DFT results

- orthorhombic Cr₂FeNi [Pmmm, #47]: r²SCAN volume 12.4 Å³/atom